Formula & Space group & Method & Plasma frequency [eV] & Rms Fermi velocity [×10⁵ m/s] & Resistivity times mean free path [×10⁻¹⁶ Ω m²] & Lowest plasma frequency [eV] & Highest plasma frequency [eV] & Resistivity times mean free path along best axis [×10⁻¹⁶ Ω m²] \\
\hline
hexagonal Nb$_4$InC$_2$Sb & No. 187 & r²SCAN & 4.02 & 5.23 & 17.1 & 2.16 & 4.68 & 13.4 \\